Compound; Symmetry; Method; Result
intermetallic Y3Mg3Rh2Ag; No. 189; r²SCAN; "Y 4d orbital occupancy per atom 2.2; centre of gravity of the occupied Y 4d states with respect to the Fermi energy -2.03 eV; Rh 4d orbital occupancy per atom 8.6; centre of gravity of the occupied Rh 4d states with respect to the Fermi energy -2.29 eV; Ag 4d orbital occupancy per atom 9.8; centre of gravity of the occupied Ag 4d states with respect to the Fermi energy -5.70 eV"
Tl3In3CrCl8 (thallium indium chromium chloride); No. 12; r²SCAN+U+rVV10; "Cr 3d orbital occupancy per atom 4.6; DOS-weighted average of E − E_VBM over occupied Cr 3d states -1.78 eV; Cl 3p orbital occupancy per atom 5.5; DOS-weighted average of E − E_VBM over occupied Cl 3p states -3.41 eV"
NdCuSn; P63mc; r²SCAN; "Sn 5p orbital occupancy per atom 3.2; centre of gravity of the occupied Sn 5p states with respect to the Fermi energy -2.37 eV"
Cs3SnPS7; No. 2; r²SCAN+rVV10; "Cs 5p orbital occupancy per atom 6.0; DOS-weighted average of E − E_VBM over occupied Cs 5p states -7.38 eV; Sn 5s orbital occupancy per atom 1.2; DOS-weighted average of E − E_VBM over occupied Sn 5s states -7.75 eV; Sn 5p orbital occupancy per atom 2.0; P 3p orbital occupancy per atom 2.8"